DFT results

formula  symmetry  system  method  result
LiBeAs(11-20) surface  P6<sub>3</sub>mc, hexagonal  9.6-Å-thick slab  hybrid DFT (HSE06)  computed smallest direct gap 1.470 eV
TaNi<sub>2</sub>Al<sub>3</sub>  P4/mmm, tetragonal  -  DFT (LDA)  density of states within about 0.4 eV of the Fermi level 0.404 states/eV per atom